Computed values

| compound | symmetry | system | theory | surface energy [J/m²] |
|---|---|---|---|---|
| GdLa4O7 | R-3m, No. 166 | (01-15) surface | r²SCAN | 0.61 |
| CrBa2S4 | Pnma, No. 62 | (0 0 1) surface | r²SCAN | 0.29 |
| cristobalite-type BPO4 | I-4 | (112) surface | r²SCAN | 0.92 |
| Ir5Ni2Fe9 | P4/mmm, No. 123 | (2 1 1) surface | r²SCAN | 2.37 |
| rutile magnesium difluoride | - | (2 1 0) surface | r2SCAN+rVV10 | 1.06 |
| Be2W2C3 | R-3m, No. 166 | (0001) surface | r²SCAN | 1.45 |
| W2V3B4C3 | P-6m2, No. 187 | (20-23) surface | r²SCAN | 3.30 |
| AlMn3 | P63/mmc, No. 194 | (30-31) surface | r²SCAN | 1.67 |
| Sn4Mn8MoNb3 | Pm-3m, No. 221 | (1 1 0) surface | r²SCAN | 1.32 |
| Pd5La | P6/mmm, No. 191 | (30-31) surface | r²SCAN | 1.45 |
| Al3Ni8Ti5 | Pm-3m, No. 221 | (3 2 1) surface, spin-restricted | r²SCAN | 2.10 |
| Sn3InSb | Imma, No. 74 | (0 1 7) surface | r2SCAN+rVV10 | 0.65 |